DFT results

We ran r²SCAN on HSE06 geometries on a Sn substitutional neighboring C at an interstitial site in diamond cubic Si (Fd-3m, no. 227) (charge +1, spin 1/2, about Cs symmetry, nucleus: Si with 4 Si at 2.31 to 2.36 Å, 3.39 Å from the atom with the most spin, mean of 2 alike) (remark: sensitive to the k-mesh; rough, as it's sensitive to the k-mesh; the isotropic part lacks core polarization) and found that its isotropic ²⁹Si hyperfine parameter A_iso is -42.4 MHz and its silicon-29 dipolar hyperfine coupling constant (A∥ − A_iso)/2 is -5.31 MHz.